Calculated properties

Within r²SCAN+U, Fe4O3F5 (space group Cmcm) (at 600 K) is found to have a cutoff frequency for 50% of the phonon heat transport of 88 cm^-1 and a cutoff frequency for 90% of the phonon heat transport of 247 cm^-1.

Within r²SCAN, B5IMg8N10 (space group Imma, #74) (T = 600 K) is found to have a cutoff frequency for 50% of the phonon heat transport of 85 cm^-1 and a cutoff frequency for 90% of the phonon heat transport of 277 cm^-1.

MnCrGeO6 (space group P42nm) (at 600 K) was studied in r²SCAN+U, where its cutoff frequency for 50% of the phonon heat transport equals 114 cm^-1 and its cutoff frequency for 90% of the phonon heat transport equals 287 cm^-1.

Within r²SCAN+U+rVV10, rubidium tungsten chloride (Rb3W2Cl9) (space group P63/mmc, #194) (T = 300 K) is found to have a cutoff frequency for 50% of the phonon heat transport of 24 cm^-1 and a cutoff frequency for 90% of the phonon heat transport of 60 cm^-1.